Computed values

Calculations on the reaction Si-H* + SiHCl3 → Si-Cl* + SiH2Cl2 (ligand's swap with surface hydrogen) on H/Si(100)-(2×1) with one H at each end of every dimer (1.18 nm² cell) with HSE06-D3(BJ)//r²SCAN+rVV10 with a CCSD(T) cluster correction (remark: not checked against measurements) yield a pre-reaction adsorption energy (negative = energetically favorable) of -0.43 eV, an E(separated products) − E(separated reactants) of -0.02 eV, a ΔE (separated reactants → adsorbed products, before desorption) of -0.33 eV and a desorption energy of the gas-phase product of 0.31 eV.